Formula & Space group & Functional & Static dielectric constant ε$_{0}$ \\
\hline
Li$_{2}$CaSn$_{2}$Te$_{4}$ & R-3m, no. 166 & r²SCAN+rVV10 & 42.0 \\
MgZnSiO$_{4}$ & Pnma, no. 62 & r2SCAN & 8.5 \\